TiInSeS [R3m] / HSEsol / density of states N(E) averaged over approximately E_F ± 0.2 eV 0.444 states/eV per atom / average v_F 4.911 10⁵ m/s
Al3CuNi2 [Cmmm, no. 65] / LDA / density of states N(E) averaged over approximately E_F ± 0.2 eV 0.262 states/eV per atom
TiPdAl [P63/mmc], +2% biaxial strain in the (0001) plane, other dimensions held / r²SCAN+SOC / density of states N(E) averaged over approximately E_F ± 0.2 eV 0.700 states/eV per atom / strain energy 13.53 meV per atom / mean in-plane stress (negative in compression) 6.791 GPa
CoPt4Ni [P4/mmm], +0.75% uniaxial strain along [100] / r²SCAN / density of states N(E) averaged over approximately E_F ± 0.2 eV 0.783 states/eV per atom / DOS spin polarization near E_F -53.52 % / largest on-site spin moment 2.236 μ_B / strain energy 0.841 meV per atom / stress along the uniaxial loading direction (positive for tension) 2.384 GPa
NiFe2Hf3 [P4/mmm, no. 123] / BLYP / density of states N(E) averaged over approximately E_F ± 0.2 eV 0.835 states/eV per atom
Al2BaSi2 [P-3m1, no. 164] / PBEsol / density of states N(E) averaged over approximately E_F ± 0.2 eV 0.196 states/eV per atom / G_Hill 33.86 GPa / Hill-averaged Young's modulus 85.43 GPa / C11 117.2 GPa / C12 35.20 GPa / C13 29.95 GPa
Ti3S2Te4 [P3m1, no. 156], under 6 GPa / LDA / density of states N(E) averaged over approximately E_F ± 0.2 eV 0.485 states/eV per atom
Pd2SrP4 [I4/mmm, no. 139] / WC / density of states N(E) averaged over approximately E_F ± 0.2 eV 0.174 states/eV per atom
TaTiWMo [P4mm] / SCAN+rVV10 / density of states N(E) averaged over approximately E_F ± 0.2 eV 1.178 states/eV per atom / average v_F 4.732 10⁵ m/s
tantalum diarsenide [P4/nmm, no. 129] / HSE06 / density of states N(E) averaged over approximately E_F ± 0.2 eV 0.326 states/eV per atom
AlHf2 [I4/mcm, no. 140] / HSE06 / density of states N(E) averaged over approximately E_F ± 0.2 eV 0.663 states/eV per atom
Sn4NiIr [R-3m, no. 166] / r²SCAN+rVV10 / density of states N(E) averaged over approximately E_F ± 0.2 eV 0.349 states/eV per atom
Co5AlTa2 [C222, no. 21], +2.4% strain along [100], no Poisson relaxation / PBEsol / density of states N(E) averaged over approximately E_F ± 0.2 eV 0.932 states/eV per atom / DOS spin polarization near E_F -33.67 % / largest on-site spin moment 0.898 μ_B / strain energy 8.097 meV per atom / stress along the uniaxial loading direction (positive for tension) 8.435 GPa
HgCs2I [Cmcm, no. 63] / HSE06 (remark: doubtful) / density of states N(E) averaged over approximately E_F ± 0.2 eV 0.430 states/eV per atom
La2CuAu [Amm2] / BEEF-vdW / density of states N(E) averaged over approximately E_F ± 0.2 eV 0.997 states/eV per atom / average v_F 2.863 10⁵ m/s
Pd3Pt4Si [I4/mmm, no. 139], applied [110]–[001] shear of +3.38% / r²SCAN / density of states N(E) averaged over approximately E_F ± 0.2 eV 0.945 states/eV per atom / strain energy 4.093 meV per atom / shear stress 2.680 GPa